PBE gives a tetragonal HfSiSe(100) slab (P4/nmm, #129) (5.3 Å thick) an E_vac − EF of 4.7 eV. PBEsol predicts that an orthorhombic TiMoN(110) slab (Imma, #74) (7.4 Å thick) has an E_vac − EF of 3.5 eV. PBEsol predicts that a tetragonal NbAs2(110) slab (I4/mmm, #139) (4.8 Å thick) has an E_vac − EF of 4.6 eV. PBE gives a monoclinic TiMo2(010) slab (P21/m, #11) (11.0 Å thick) an E_vac − EF of 4.1 eV. r2SCAN gives the (010) surface of TiGeSi (P21/c) (9.8 Å film) an E_vac − EF of 4.0 eV. LDA predicts that an orthorhombic ordered W0.5Mo0.5(100) slab (Cmmm, #65) (7.9 Å thick) has an E_vac − EF of 3.8 eV. PBEsol predicts that a film, in (0001) orientation, of Co (around 14 angstroms thick, outermost cobalt swapped out for iron) has an E_vac − EF of 5.0 eV. PBE gives a cubic Ti2ReRu(110) slab (Fm-3m, #225) (4.4 Å thick) an E_vac − EF of 4.4 eV. PBEsol gives an orthorhombic Pd2InAs(100) slab (Pmn21, #31) (7.1 Å thick) an E_vac − EF of 4.7 eV. PBEsol gives a rhombohedral RuNiGe4(11-20) slab (R-3m, #166) (8.1 Å thick) an E_vac − EF of 4.6 eV. PBE predicts that a MoSi2-type Au2Al(001) slab (8.8 Å thick) has an E_vac − EF of 4.7 eV. LDA gives the (110) surface of NbC (F-43m) (5.1 Å film) an E_vac − EF of 4.3 eV. As measured, NbC (Fm-3m) has a work function of 4.02 eV (298 K). PBE predicts that a trigonal RuIr(0001) slab (P-3m1, #164) (8.6 Å thick) has an E_vac − EF of 5.3 eV. PBEsol predicts that a trigonal EuCd2As2(0001) slab (P-3m1, #164) (21.3 Å thick) has an E_vac − EF of 3.4 eV. vdW-DF-cx predicts that a hexagonal ordered Hf0.5Zr0.5N(11-20) slab (P-6m2, #187) (9.4 Å thick) has an E_vac − EF of 3.3 eV. TPSS gives a monoclinic ordered Mg0.6Zn0.4O(100) slab (C2/m, #12) (4.3 Å thick) an E_vac − EF of 5.1 eV. WC gives a B2 AgSc(110) slab (12.0 Å thick) an E_vac − EF of 3.1 eV. r2SCAN predicts that a cubic Mg2AgZn(110) slab (Fm-3m, #225) (7.0 Å thick) has an E_vac − EF of 4.0 eV. PBEsol gives a tetragonal MnAu4(110) slab (I4/m, #87) (9.1 Å thick) an E_vac − EF of 5.0 eV. LDA gives the (110) surface of MnRh (Pm-3m) (16.7 Å film) an E_vac − EF of 5.0 eV. PBEsol gives the (100) surface of Pd2GeSi (Pmn21) (6.9 Å film) an E_vac − EF of 4.6 eV. PBE predicts that a tetragonal BaMg2Pb2(100) slab (P4/nmm, #129) (4.9 Å thick) has an E_vac − EF of 3.3 eV. LDA predicts that the (111) surface of Ag (Fm-3m) (12.0 Å film) has an E_vac − EF of 4.8 eV. Experimentally, it has a work function of 4.5 eV (single crystal, (111) face, 298 K, UPS secondary electron cutoff). PBEsol predicts that a neutral Te vacancy (site 3 of 6) in a sheet of Mo4SSeTe6 (24-atom cell) (remark: doubtful) has an E_vac − EF of 4.8 eV. PBEsol gives a film, in (001) orientation, of VNi2 (approximately 8 Å thick) an E_vac − EF of 5.0 eV. PBEsol gives a trigonal Ti2NbAl3(10-10) slab (P-3m1, #164) (15.6 Å thick) an E_vac − EF of 4.1 eV. PBEsol gives a hexagonal HfMoN2(11-20) slab (P-6m2, #187) (4.5 Å thick) an E_vac − EF of 3.7 eV. SCAN gives a cubic Al2Ti(111) slab (Fm-3m, #225) (17.8 Å thick) an E_vac − EF of 4.5 eV. PBE predicts that the (001) surface of SrPtIn2 (Cmcm) (8.0 Å film) has an E_vac − EF of 3.6 eV. AM05 gives the (010) surface of AuCuIn8 (C222) (12.2 Å film) an E_vac − EF of 3.7 eV. PBEsol predicts that a β-W(001) slab (5.7 Å thick) has an E_vac − EF of 4.2 eV. Experiment gives W (Im-3m) a work function of 4.52 eV (single crystal, (001) face, Richardson plot slope, thermionic emission). PBE+D3(BJ) predicts that a sheet of Hf2ZrSe3Te3 (Cm) (2 layers) has an E_vac − EF of 4.9 eV.